Crystal  Symmetry  Theory  Result
monoclinic Al$_{8}$Ni$_{3}$Y$_{3}$  C2/m, no. 12  r²SCAN  hyperbolic bandwidth 0.00 eV; average interband contribution to Im(ε) in the 800–2500 nm range 40
orthorhombic Ga$_{3}$V$_{12}$Sb  Pmmm, no. 47  r²SCAN  5s-projected electron count per Sb site in the occupied bands 1.4; normalized first moment of the occupied Sb 5s projected density of states about E$_{F}$ -11.05 eV; 5p-projected electron count per Sb site in the occupied bands 3.7; normalized first moment of the occupied Sb 5p projected density of states about E$_{F}$ -4.52 eV
tetragonal In$_{9}$Y$_{2}$La  P4/mmm, no. 123  r²SCAN  imaginary part of the dielectric constant due to interband transitions at 3 eV 8.6; imaginary part of the dielectric constant due to interband transitions at 5 eV 7.3
monoclinic Ta$_{2}$TiO$_{6}$  C2/m, no. 12  r2SCAN+U  density ρ 8.00 g/cm3
tetragonal CeB$_{2}$C$_{2}$  P4/mbm, no. 127  r²SCAN  imaginary part of the dielectric constant due to interband transitions at 0.5 eV 45; imaginary part of the dielectric constant due to interband transitions at 0.75 eV 17; imaginary part of the dielectric constant due to interband transitions at 1 eV 12; imaginary part of the dielectric constant due to interband transitions at 1.25 eV 11; imaginary part of the dielectric constant due to interband transitions at 1.5 eV 9.7; imaginary part of the dielectric constant due to interband transitions at 2 eV 6.6
tetragonal CuFeY$_{2}$C  P4/mmm, no. 123  r²SCAN  density of states at the Fermi level 0.40 per eV per atom
triclinic C$_{14}$H$_{9}$CuN$_{6}$S  P$\bar{1}$, no. 2  r2SCAN+rVV10  shear modulus μ 7.2 GPa; elastic modulus 19.1 GPa; Poisson ratio (ν) 0.32; density ρ 1.84 g/cm3; bulk modulus −V(∂P/∂V) 13.9 GPa; universal anisotropy index A^U 7.9
Pb4LaSb3O13  R3m  r²SCAN  ΔE$_{hull}$ 3 meV/atom; crystal binding energy relative to isolated atoms 4.61 eV atom⁻¹; density ρ 8.07 g/cm3; heat of formation with spin-orbit effects included -1.702 eV atom⁻¹